Simulation summary

r2SCAN run on B3Re (P-3m1, #164) finished: magnetization M = 0.00 μB/atom
r2SCAN run on KC3ON4H (Fdd2, #43) finished: theoretical density = 2.08 g/cm^3, energy relative to competing phases = 44 meV atom⁻¹, cohesive energy = 5.27 eV/atom